First-principles data

## SnRuSe, (010) thin film, ~9 Å thick, indexed on the ordered crystal's axes
HSE results
DOS near E_F (about ±0.2 eV): 0.396 states/eV per atom

## Co2Si [Pnma], Sn substituting for Co (site 1 of 2), 1 in 16
optB86b-vdW results
remark: doubtful: it includes the strain energy of another functional's geometry
substitutional energy: 2.32 eV

## orthorhombic CdK₂CsF₅ [Immm]
GGA-PBEsol results
remark: without LO-TO splitting
highest Γ-point phonon frequency: 443 cm-1

## tetragonal ordered W₀.₇₅Mo₀.₂₅(100) surface [I4/mmm], film thickness 6.7 Å
GGA-PBEsol results
surface energy: 3.54 J/m^2

## cubic V₄N [Pm-3m]
GGA-PBEsol results
volume per atom: 11.7 Å3/atom

## hexagonal BaKSb [P6₃/mmc]
MS2 results
remark: doubtful: it includes the strain energy of another functional's geometry
enthalpy of formation: -0.86 eV atom⁻¹

## monoclinic MnHf₅Sb₂ [C2/c], neutral Vac_Hf center (15-fold site), supercell size: 32 atoms
r²SCAN results
remark: doubtful
total spin magnetic moment of the cell: 6.063 μ_B

## rhombohedral Al₂Nb₂Ti₃(0001) surface [R-3m], film thickness 6.7 Å
r²SCAN results
mean NN distance: 2.623 Å
slab thickness between the outermost nuclei: 5.215 Å
shortest interatomic contact: 2.607 Å

## Ni6Sb [P4/mmm], neutral Ni-on-Sb antisite, 28-atom cell
LDA results
DOS near E_F (about ±0.4 eV): 1.565 states/eV per atom
spin polarization near E_F: -33.33 %
total spin magnetic moment of the cell: 8.987 μ_B
highest spin moment of any atom: 0.590 μ_B

## orthorhombic Li₂NaAsO₄ [Pmn2₁], P_O center (site 2 of 3), 1 in every 16 substituted
MACE-MPA-0 (machine-learned potential) results
substitutional energy: 5.25 eV

## orthorhombic HgCaSrP₂ [Cmc2₁], Na_Sr center, 1 in every 6 substituted
GGA-PBEsol results
substitutional energy: 2.23 eV

## Ta2NbV3N6 [P-6], neutral Nb-on-Ta antisite (site 1 of 2), 36-atom cell, from the pure elements
r2SCAN+SOC results
remark: doubtful: it includes the strain energy of another functional's geometry
formation energy E_f: 0.10 eV

## monoclinic Al₂Mg₃SiO₈ [Cm]
HSE results
average bond length from Al to its 6 closest atoms: 2.029 Å

## BaAuZnIn [R3m]
GGA-PBEsol results
enthalpy of formation: -0.42 eV atom⁻¹

## stage-1 LiC₆(10-10) surface, film thickness 7.5 Å
LDA results
WF: 5.75 eV

## monoclinic CrAgSrTe₃(010) surface [P2₁/m], film thickness 8.4 Å
r2SCAN+rVV10 results
ionization energy: 4.70 eV

## La6CO5 [C2/m], (010) surface, 16.4 Å film
WC results
remark: doubtful: it includes the strain energy of another functional's geometry
surface energy: 1.35 J/m^2

## trigonal NiSrTeO₆ [P312], neutral Srᵢ center, supercell size: 27 atoms
r²SCAN results
calculated largest eigenvalue gap in the neighborhood of the Fermi level: 0.539 eV
calculated electronic gap between occupied and empty levels: 0.000 eV

## trigonal Al₂Cu₃Pd₄ [P-3m1]
BEEF-vdW results
DOS near E_F (about ±0.2 eV): 0.209 states/eV per atom

## γ-trititanium pentoxide, W_Ti center (site 1 of 2), with 4.17% tungsten
r²SCAN results
unit cell dimension a: 10.14 Å
b lattice parameter: 4.999 Å
cell length c: 7.227 Å
mean dopant-site bond length (CN = 6): 2.066 Å
relative change in mean atomic volume: 0.185 %

## BaZn2InSn [P4/nmm]
r2SCAN+SOC results
enthalpy of formation: -0.46 eV atom⁻¹

## tetragonal Pd₄WV [P4/mmm]
PET-OMat-S (machine-learned potential) results
volume per atom: 15.0 Å3/atom

## BaV2CoO8 [P-3], (10-10) surface, 13.4 Å film
HISS results
conduction band minimum below the vacuum level: 6.02 eV

## VMo [Pmmn], (010) surface, 13.0 Å film
r²SCAN results
DOS near E_F (about ±0.2 eV): 0.934 states/eV per atom

## In3As2Sb [Cmc21], (110) surface, 4.3 Å film
LDA results
remark: doubtful: it includes the strain energy of another functional's geometry
surface energy: 0.50 J/m^2

## tetragonal In₄ZrSc₅(110) surface [P4/mmm], film thickness 7.0 Å
GGA-PBEsol results
DOS near E_F (about ±0.2 eV): 1.121 states/eV per atom

## tetragonal Pd₄Hf₃Mg [P4/mmm], neutral Vac_Hf center (site 1 of 3), supercell size: 32 atoms
r²SCAN results
mean outward relaxation of the nearest neighbours around the defect: 0.264 Å
largest host-atom relaxation distance: 0.286 Å

## Sc₂O, (101) thin film, approx. thickness 12 Å, Lu instead of the outermost Sc
r²SCAN results
WF: 3.18 eV

## rhombohedral Sr₂AsCl(11-20) surface [R-3m], film thickness 4.5 Å
HSE results
calculated direct band gap: 1.784 eV

## NaMgCuF6 [P312], (11-20) surface, 7.7 Å film
r2SCAN+rVV10 results
remark: doubtful: the run may have ended in a false, metastable or unconverged electronic or spin state
conduction band minimum below the vacuum level: 7.58 eV

## monoclinic MgSiPAs [Cc]
LDA results
electron effective mass: 0.35 mₑ

## cubic Zn₄Pd₄Ba₃ [I-43m]
GGA-PBEsol results
calculated band gap: 0.00 eV